First-principles data

| Crystal | System | Method | Remark | C 1s core-level binding energy relative to E_F (calibrated against one experimental peak) [eV] |
|---|---|---|---|---|
| bare RuAl(110) | C atom (bonded to 3 H and Pt, and to Ru of the surface) of intact adsorbed Pt(MeCp)Me3, coverage 1.00 per nm² | RPBE ΔSCF on r2SCAN+rVV10 geometries | its lab check passed, but had no case like this; partly dissociated, with a bond stretched by over 18%; at best metastable, as a reacted form is lower | 283.87 |